Simulation summary

Compound	Space group	System	Functional	Remark	Result
wurtzite aluminium nitride	P63mc, hexagonal	Ni(Al) center, q = -1, spin state 2S = 2	DFT-HSE06	from a small supercell, whose images affect the defect strongly; the force constants are rough	on-site spring constant k_min of nickel in the most compliant direction 10.9 eV/Å²; intermediate principal value of the onsite force-constant tensor Φii of the nickel atom 12.9 eV/Å²; Ni self-force constant along the stiffest principal axis 13.1 eV/Å²
amorphous ternary oxide containing gallium and zinc in a mole ratio of 1 to 5	-	H atom (neighbours Zn at 1.61 Å (which has 4 O), Zn at 1.62 Å (3 O); nearest O at 2.58 and 2.71 Å) at interstitial H (charge -1; as H on metal; nearest metals Zn at 1.6 Å, Zn at 1.6 Å, Zn at 2.8 Å, Zn at 2.9 Å and Zn at 3.2 Å)	LAK on r2SCAN geometries	such values missed their lab check, which had only other elements; a learned potential made the glass; usually not the lowest form at this charge; includes a lasting rearrangement of the glass	quadrupolar coupling C_Q(²H) 0.097 MHz; asymmetry ηQ of the quadrupole coupling tensor 0.19
hydrogen interstitial defect in amorphous In-Ga-Zn oxide of metal composition In:Ga:Zn = 5:1:3	-	realization no. 4 of the 168-atom cell	HISS + transition-state theory with r2SCAN prefactors	a learned potential made the glass; the activation energy is too high, to judge by measurements	log10 of the defect diffusion coefficient in cm²/s for charge state +1 at 100 °C -16.9; log10 of the defect diffusion coefficient in cm²/s for charge state +1 at 200 °C -13.9; log10 of the defect diffusion coefficient in cm²/s for charge state +1 at 300 °C -12.0; log10 of the defect diffusion coefficient in cm²/s for charge state +1 at 400 °C -10.7
Ru(acac)3 adsorbed on Ru(10-15) precovered with 5.9 NH per nm²	-	1.69 nm² cell, acac: acetylacetonate	rev-vdW-DF2	the layer rearranges into a higher form than its reference, and a lower one may exist; the search may have missed a lower arrangement of the layer	nearest-neighbor distance from adsorbate Ru to surface Ru 2.57 Å; shortest O–Ru bond length between adsorbate and surface 2.08 Å; shortest C–Ru bond length between adsorbate and surface 2.11 Å; r_max(C–C), adsorbate-internal bonds 1.51 Å; length of the longest Ru-O bond within the adsorbed species 2.11 Å; length of the longest C-O bond within the adsorbed species 1.37 Å